wurtzite zinc sulfide [#186] by DD-RSH-CAM => calculated band gap 4.2 eV [experimental value: band gap = 3.91 eV (2H, 2 K, gap at Gamma)]
Al3PAsSb [Cm], at 1.5 GPa by r2SCAN => calculated band gap 1.1 eV